Within PBEsol on rescaled r2SCAN geometries, a suspended (0001)-oriented film, 0.22 nm in thickness, of Re in P63/mmc (thickness of 1 atomic plane) (remark: not checked against measurements; the relaxation wasn't fully converged) is found to have an energy per atom relative to the bulk crystal at 0 K of 3.251 eV atom⁻¹ and an excess energy normalized by the nominal surface area at 0 K of 3.98 J m-2.

A suspended (0001)-oriented film, 2.38 nm in thickness, of Co in P63/mmc (12-layer slab) was studied in r2SCAN on rescaled PBEsol geometries (remark: not checked against measurements), where its energy per atom relative to the bulk crystal at 0 K equals 0.120 eV atom⁻¹ and its excess energy normalized by the nominal surface area at 0 K equals 2.18 J m-2.

A free-standing 0.33 nm thick (101) film of Pt2Si in I4/mmm (3 atomic layers, both faces Pt-terminated and cut 0.82 Å above the next Si layer) was studied in r2SCAN meta-GGA (remark: not checked against measurements), where its energy per atom relative to the bulk crystal at 0 K equals 0.937 eV atom⁻¹ and its excess energy normalized by the nominal surface area at 0 K equals 1.60 J m-2.

A freestanding [100]-oriented nanowire, 0.82 nm in diameter, of HfSi2 in Cmcm (wire stoichiometry Hf4Si8, 12 atoms in the 1D unit cell) was studied in r2SCAN meta-GGA (remark: not checked against measurements; partly reconstructed from the ideal cut), where its energy per atom relative to the bulk crystal at 0 K equals 1.013 eV atom⁻¹ and its excess energy normalized by the nominal surface area at 0 K equals 2.06 J m-2.

Within r2SCAN meta-GGA, a freestanding [111]-oriented nanowire, 1.92 nm in diameter, of NiAl in Pm-3m (wire stoichiometry Al61Ni61, 122 atoms in the 1D unit cell) (remark: not checked against measurements) is found to have an energy per atom relative to the bulk crystal at 0 K of 0.302 eV atom⁻¹ and an excess energy normalized by the nominal surface area at 0 K of 1.98 J m-2.

A suspended (0001)-oriented film, 1.16 nm in thickness, of Al3Ir in P63/mmc (9-layer slab, Al-terminated on both sides, surface layer 1.32 Å above the next Al/Ir layer before relaxation) was studied in RPBE on rescaled r2SCAN geometries (remark: not checked against measurements), where its energy per atom relative to the bulk crystal at 0 K equals 0.213 eV atom⁻¹ and its excess energy normalized by the nominal surface area at 0 K equals 1.27 J m-2.

A suspended (001)-oriented film, 0.71 nm in thickness, of Ru2Al3 in I4/mmm (5-atomic-layer slab, Al-terminated on both sides, unrelaxed spacing of 1.26 Å to the subsurface Ru layer) was studied in r2SCAN meta-GGA (remark: not checked against measurements), where its energy per atom relative to the bulk crystal at 0 K equals 0.344 eV atom⁻¹ and its excess energy normalized by the nominal surface area at 0 K equals 1.46 J m-2.

Within PBEsol on rescaled r2SCAN geometries, a freestanding [100]-oriented nanowire, 0.76 nm in diameter, of TaC in Fm-3m (wire stoichiometry Ta9C9, 18 atoms in the 1D unit cell) (remark: not checked against measurements) is found to have an energy per atom relative to the bulk crystal at 0 K of 0.876 eV atom⁻¹ and an excess energy normalized by the nominal surface area at 0 K of 2.41 J m-2.